According to DFT (PBEsol), the band of the O-H stretch of weakly hydrogen-bonded OH2 bonded to Y (one mode per cell) at the reacting site after the step Y-O-H* + HfCl4 → Y-O-HfCl3* + HCl (earlier: YCp3 binds at O-H and loses Cp as CpH, then H2O replaces the grafted group's Cp with OH, releasing CpH (twice)) on α-cristobalite SiO2(101) with 4.9 single silanols per nm² (1.6 nm² cell) (remark: another conformer than in r2SCAN+rVV10; one OH had gained or lost an atom beforehand, which the equation doesn't show; the product may have lower forms) has a mean length of the stretching bonds of 0.979 Å.